{"compound": "In₈P₃Sb₅", "space_group": "Cm, monoclinic", "system": "Cm order with 46% unlike pairs", "method": "MS-B86bl", "remark": "doubtful: it includes the strain energy of another functional's geometry", "formation energy [eV per atom]": -0.10}
{"compound": "FeNi₄Zn₃", "space_group": "P4/mmm, tetragonal", "system": "-1% biaxial strain in the (001) plane", "method": "PBEsol", "lattice constant a [Å]": 2.575, "lattice constant c [Å]": 13.57, "density [g/cm³]": 8.979, "mean distance to the nearest neighbour [Å]": 2.479, "shortest distance from Ni to its first shell of neighbours [Å]": 2.454, "longest distance from Ni to its first shell of neighbours [Å]": 2.575}
{"compound": "CrFe₅Pd", "space_group": "R3m, rhombohedral", "method": "SevenNet-l3i5 (machine-learned potential)", "lowest optical phonon at the zone centre (negative if imaginary) [cm⁻¹]": 44.69}
{"compound": "Hf₃Rh", "space_group": "Pm-3n, cubic", "method": "PET-OMat-S (machine-learned potential)", "volume [Å³ per atom]": 19.5}